PBE+U predicts that NaHgNiF$_{6}$ [P-31c, no. 163] has a largest spin moment on one atom of 2.310 μB.